Calculated properties

1. As-vacancy defect close to the Al2O3-on-GaAs(001) interface (GaAs termination: Ga), 7.6 Å deep in GaAs, measured from interface 1 (upper cation-terminated (001) face of GaAs against Al2O3), 4 Ga neighbours: r²SCAN (remark: one site in one model; a metastable level in HSE06; the same calculation in HSE06 missed its lab check) +1/0 trap level above the GaAs valence band edge 0.46 eV, 0/-1 trap level above the GaAs valence band edge 0.41 eV
2. interstitial H near the interface of HfO2 on GaAs(110), 0.0 Å into the GaAs from interface 2, the lower (110) face of GaAs against HfO2, bonded to 1 H at charge +1, bonded to 1 Hf at charge -1: TASK (remark: one site in one model; a metastable level in HSE06; the defect moves or rebonds away from this site; the same calculation in HSE06 missed its lab check) +1/0 trap level above the GaAs valence band edge 1.26 eV, 0/-1 trap level above the GaAs valence band edge 0.34 eV